Computed values

formula & symmetry & system & theory & remark & result \\
\hline
amorphous In-Ga-Zn oxide (In:Ga:Zn = 1:3:6) & - & Zn atom (bonded to 5 O; 3.40 Å from the defect) at interstitial H (charge +1; as a hydroxyl; nearest metals Ga at 2.3 Å, Zn at 2.5 Å, In at 2.6 Å, In at 2.9 Å and Ga at 2.9 Å) & HSE06 on r²SCAN geometries & such values missed their lab check; a learned potential made the glass & quadrupole coupling C_Q of ⁶⁷Zn 19.4 MHz \\
wurtzite AlN with Zn on 8.33% of the cation sites and Zr on 8.33% of the cation sites & - & (0001) film at +3% biaxial strain, one quasi-random Al40Zn4Zr4N48 cell, single domain & r²SCAN & the same calculation in r2SCAN+rVV10 missed its lab check & piezoelectric constant d33,f of a clamped film (along its normal) 10.09 pm/V \\
monoclinic HfO$_2$ & P2$_1$/c & F$_{\mathrm{O}}$-V$_{\mathrm{O}}$, 4-fold Hf-coordinated O site (mean distance 2.20 Å) and 3-fold Hf-coordinated O site (mean distance 2.08 Å), total magnetic moment 0 μB for q = -1 and 1 μB for q = -2 & HSE06 & a lower electronic state was found; such energies were too low in their lab check & vertical photoionization energy (electron release from charge -2) 0.89 eV \\
LiLaBi$_2$ & P4/nmm & - & r²SCAN & without dispersion, so weakly bound layers or chains may lie too far apart & lattice constant a 4.526 Å; lattice constant c 11.223 Å \\
Fe & Im$\bar{3}$m & fully relaxed (001)[100] shear deformation & GGA-PBEsol & - & strain energy (at 1.4% shear strain) 0.9 meV/atom; strain energy (at 3.5% shear strain) 5.5 meV/atom; strain energy (at 7% shear strain) 21.8 meV/atom; strain energy (at 10.5% shear strain) 48.4 meV/atom; strain energy (at 14% shear strain) 84.9 meV/atom; strain energy (at 17.5% shear strain) 130.8 meV/atom \\
oxygen interstitial in a-InGaZnO$_4$ & - & site whose relaxed q = 0 state is a peroxy group, bonds in Å: first O to Ga 1.91 and 2.08, second O to Zn 2.00 and In 2.17 & HSE06 & a learned potential made the glass; not checked against measurements, and a related check on crystals missed; the RPA puts such levels lower in energy; one site in one model; includes a lasting rearrangement of the glass & transition level below conduction band (0/-2) 1.02 eV \\
O vacancy near the interface of La-doped HfO2/SiO2 on Si(001) & - & 4.8 Å into the amorphous HfO2 from interface 2, the first interface of SiO2 with HfO2, total charge +1, reaction: H in the O vacancy → the vacancy + H on a nearby anion & HISS & one path at one site in one model; the products have a lower arrangement; not checked against measurements & reverse barrier 0.77 eV; reaction energy (final less initial state) 2.27 eV \\
zircon-type HfSiO$_4$ & - & Ta$_{\mathrm{Hf}}$ & r²SCAN with HSE06 band edges & this method missed its lab check on levels & zero phonon line (hole capture at charge 0) 4.81 eV; relaxation energy (hole capture at charge 0) 0.92 eV; mean phonon energy (hole capture at charge 0) 96 meV; lower bound on the Huang Rhys factor (hole capture at charge 0) 9.6; classical barrier to nonradiative capture (hole capture at charge 0) 4.15 eV; emission width at 300 K (hole capture at charge 0) 0.71 eV \\